Calculated properties

crystal & symmetry & case & method & result \\
\hline
Hf$_3$ZrMn$_2$ & No. 123 & neutral hafnium vacancy ($\mathrm{V_{Hf}}$) (4-fold site), simulation box of 24 atoms & r2SCAN meta-GGA & density of states within about 0.4 eV of the Fermi level 0.900 states/eV per atom; spin polarisation near the Fermi level -6.03 %; net spin moment of the cell 21.07 μB; largest spin moment on one atom 3.226 μB \\
VMoSi(10-10) slab & No. 189 & 5.7 Å slab & DFT (PBEsol) & density of states within about 0.2 eV of the Fermi level 0.878 states/eV per atom \\
Ba3MgO & Pm-3m & - & mBEEF & density of states within about 0.4 eV of the Fermi level 0.856 states/eV per atom \\
SnSSe & C2/m & sheet, 1 layer & HSE06+D3 & cleavage energy 0.21 J/m2 \\